Calculated properties

ωB97M-V//ωB97X-D3(BJ) gives the gas-phase dissociation MoO2Cl(OtBu) → MoOCl(OtBu) + O (remark: not checked against measurements) a bond dissociation energy at 0 K of 6.07 eV.

ωB97M-V//ωB97X-D3(BJ) predicts that the gas-phase dissociation HNEt2 → CH3CH2NHCH2 + CH3 (parent molecule: diethylamine) (remark: not checked against measurements) has a bond dissociation energy at 0 K of 3.45 eV.